Simulation summary

## Pt-Zn-In compound PtZnIn$_{2}$ in P6$_{3}$/mmc
optB88-vdW results
electronic DOS in a window of about ±0.2 eV centered on the Fermi energy: 0.447 states/eV per atom

## Zr-Ag-Ga compound ZrAgGa$_{2}$ in P4/mmm, at p = 1.5 GPa
LDA results
electronic DOS in a window of about ±0.2 eV centered on the Fermi energy: 0.343 states/eV per atom
⟨v$_{F}$⟩: 6.391 10⁵ m/s

## GaIn$_{2}$As$_{2}$Sb in P3m1, uniaxial strain ε = -0.8% along [0001]
optB86b-vdW results
electronic DOS in a window of about ±0.2 eV centered on the Fermi energy: 0.070 states/eV per atom

## TiPdSi (titanium palladium silicide) in P6$_{3}$mc
LAK results
electronic DOS in a window of about ±0.2 eV centered on the Fermi energy: 0.358 states/eV per atom

## V-Ta compound V$_{2}$Ta in P-3m1, same cell size and shape as V$_{2}$W
HSE06 results
electronic DOS in a window of about ±0.2 eV centered on the Fermi energy: 1.149 states/eV per atom
⟨v$_{F}$⟩: 3.528 10⁵ m/s

## Rh2Ni3 in Immm, -1.5% biaxial strain in the (100) plane
MS-PBEl results
electronic DOS in a window of about ±0.2 eV centered on the Fermi energy: 1.127 states/eV per atom
spin polarisation in the vicinity of the Fermi level: -39.77 %
largest atomic spin magnetic moment: 0.890 μB

## Zr$_{2}$TiC$_{3}$ (zirconium titanium carbide) in Immm
LDA results
electronic DOS in a window of about ±0.2 eV centered on the Fermi energy: 0.158 states/eV per atom

## Hg2Ge2Bi3As in C2
r²SCAN results
electronic DOS in a window of about ±0.2 eV centered on the Fermi energy: 0.101 states/eV per atom

## InBSb$_{2}$ in P-4m2, uniaxial strain ε = -2% along [100]
HSE12s results
electronic DOS in a window of about ±0.2 eV centered on the Fermi energy: 0.044 states/eV per atom
total energy per atom referenced to zero strain: 3.286 meV per atom
uniaxial tensile stress (negative in compression): -2.065 GPa

## Ba-Mg-La compound BaMg$_{3}$La$_{2}$ in P4/mmm
AM05 results
electronic DOS in a window of about ±0.2 eV centered on the Fermi energy: 0.892 states/eV per atom

## YOs2P2 in I4/mmm
optB88-vdW results
electronic DOS in a window of about ±0.2 eV centered on the Fermi energy: 0.331 states/eV per atom

## Cu-Zn compound CuZn$_{6}$ in Fm-3m
TM results
electronic DOS in a window of about ±0.2 eV centered on the Fermi energy: 0.305 states/eV per atom